- H2O adsorbed on Mo(110) precovered with 12.5 CO per nm², 1.12 nm² cell: rev-vdW-DF2 d_min(O–Mo), adsorbate O to surface Mo 2.26 Å, internal O-H bond length of the adsorbate 1.00 Å